First-principles data

| crystal | space group | case | theory | remark | result | expt. |
|---|---|---|---|---|---|---|
| In4GeP2S | I-42m | - | DFT-r2SCAN | - | minimum optical phonon frequency ω_min at the Γ point (imaginary modes negative) 60.48 cm^-1 | - |
| LiMgPtSn | F-43m | - | DFT-HSE06 | - | D(E) averaged from about 0.2 eV below to about 0.2 eV above E_F 0.232 states/eV per atom; average Fermi velocity 11.40 10⁵ m/s | - |
| RhPdZnAl | P4mm | on the lattice of RhPdZnGa | DFT-HSE06 | - | D(E) averaged from about 0.2 eV below to about 0.2 eV above E_F 0.211 states/eV per atom; average Fermi velocity 8.167 10⁵ m/s | - |
| W2CoPt | #25 | - | PET-OMat-S (machine-learned potential) | - | formation energy per atom -0.06 eV per atom | - |
| LaTeO | #139 | - | PET-OMAD-S+D3(BJ) (machine-learned potential) | - | bulk modulus 59 GPa | - |
| ordered Ba0.5Ca0.5F | #166 | -0.8% uniaxial strain along [11-20] | SevenNet-l3i5+D3(BJ) (machine-learned potential) | without LO-TO splitting | highest phonon wavenumber at q = 0 (without LO–TO splitting) 319 cm^-1 | - |
| BaAs2P | #12 | - | MACE-MPA-0 (machine-learned potential) | - | formation energy per atom -0.63 eV per atom | - |
| BaMg2P2O8 | #148 | - | DFT-r2SCAN | - | length of lattice vector a 4.849 Å; c-axis length 23.14 Å; D_calc 3.974 g/cm3; mean nearest-neighbour (NN) spacing 1.721 Å | - |
| D022 VPd3 | - | -2% biaxial strain in the (001) plane | optB88-vdW | - | net magnetic moment μ 0.14 μB per atom | - |
| ordered Fr2Se0.5S2.5 | #8 | - | rMS-RPBEl | - | computed band-gap energy 1.77 eV | - |
| VSTe | P3m1 | - | r2SCAN+D3(BJ) | - | minimum optical phonon frequency ω_min at the Γ point (imaginary modes negative) 20.42 cm^-1 | - |
| CSi11 | #156 | - | DFT-PBEsol | - | formation energy per atom 0.17 eV per atom | - |
| CuHg2GaTeSe2S | P1 | - | PET-OMat-S (machine-learned potential) | - | formation energy per atom -0.28 eV per atom | - |
| Ta2NbRu6Pt3 | C2/m | at 8 GPa | DFT-HSE06 | - | computed band-gap energy 0.00 eV | - |
| BaLaNO | Cm | - | DFT-PBEsol | doubtful: it relaxed to a cell whose proportions differ from the given one's by over 8% | volume 19.4 Å^3/atom | - |
| HgPb2I2Cl2 | #8 | - | r2SCAN+rVV10+SOC | - | volume 36.7 Å^3/atom | - |
| ScZn3GaSe6 | #160 | - | rVV10 | - | minimum optical phonon frequency ω_min at the Γ point (imaginary modes negative) 24.01 cm^-1 | - |
| zinc-blende CdS | - | +2% biaxial strain in the (111) plane | TASK | - | computed band-gap energy 2.40 eV | unstrained CdS (zincblende, F-43m): band gap = 2.4 eV (300 K, direct) |
| TaNi3 | #194 | - | optB88-vdW | - | formation energy per atom -0.36 eV per atom | - |
| PbBrI | #166 | at 2 GPa | r2SCAN+D3(BJ) | - | minimum optical phonon frequency ω_min at the Γ point (imaginary modes negative) 24.15 cm^-1 | - |
| CdSnGeO4 | #26 | - | DFT-PBEsol | - | minimum optical phonon frequency ω_min at the Γ point (imaginary modes negative) 68.43 cm^-1 | - |
| RuLiO3 | Pmmm | on the lattice of RuAgO3 | BEEF-vdW | - | D(E) averaged from about 0.2 eV below to about 0.2 eV above E_F 0.785 states/eV per atom | - |
| CaMgLaWO6 | Cm | - | r2SCAN+D3(BJ) | - | formation energy per atom -2.84 eV per atom | - |
| La3YSc4S12 | #6 | - | DFT-PBEsol | without LO-TO splitting | highest phonon wavenumber at q = 0 (without LO–TO splitting) 358 cm^-1 | - |